Calculated properties

| formula | space group | system | method | result |
|---|---|---|---|---|
| Ti3Se4 | P63/m | N substituting for Se (6-fold site), 1 in 16 | PET-OMat-S (machine-learned potential) | substitution energy E_sub 0.46 eV |
| triclinic Sc₂BiSbTe₆ | P1, no. 1 | scandium-site yttrium (site 2 of 2), 1 in 6 | r2SCAN+D3(BJ) | substitution energy E_sub -0.54 eV |
| cubic Zr₄Ru₇Si₆ | Im3̄m, no. 229 | neutral antisite silicon on the ruthenium sublattice (12-fold site), 34-atom cell | r²SCAN | average outward displacement of the defect's nearest neighbors 0.009 angstrom; maximum change in position of a host atom 0.133 angstrom |
| monoclinic HfSn₂S₆ | C2/m, no. 12 | sheet, 1 layer | r²SCAN | CBM depth below vacuum 5.54 eV |
| (100)-oriented tetragonal Cu₂InAlSe₄ surface | I4̄2m, no. 121 | 5.7 Å film | HSE12 | CBM depth below vacuum 3.68 eV |
| orthorhombic MgAg₂Cu | Fmmm, no. 69 | - | SevenNet-l3i5 (machine-learned potential) | average volume per atom 16.5 Å³/atom |
| Rb3NaRu2O8 | P-3m1 | - | B3PW91 | theoretical gap between the highest occupied and lowest unoccupied levels 2.660 eV; highest spin magnetic moment among all atomic sites 1.113 μB |
| MgBeZn2Te4 | P3m1 | - | r²SCAN | a 4.285 angstrom; c lattice constant 14.26 angstrom |